When AgIn8 [I4/mmm] (at 2 GPa) is calculated with BLYP, the density of electronic states g(E) within roughly 0.2 eV on either side of the Fermi level is 0.440 states/eV per atom.
When orthorhombic Hf₃Ga₅ [Pmmm, #47] is calculated with DFT (r2SCAN), the density of electronic states g(E) within roughly 0.2 eV on either side of the Fermi level is 0.428 states/eV per atom.
We ran DFT (PBEsol) on tetragonal CaPdCuGa₂ [I-4m2, #119] (at 10 GPa) and found that its density of electronic states g(E) within roughly 0.2 eV on either side of the Fermi level is 0.478 states/eV per atom.
When orthorhombic HfMoW₂Si₄ [Pmmm, #47] is calculated with hybrid DFT (HSE06), the density of electronic states g(E) within roughly 0.2 eV on either side of the Fermi level is 0.438 states/eV per atom.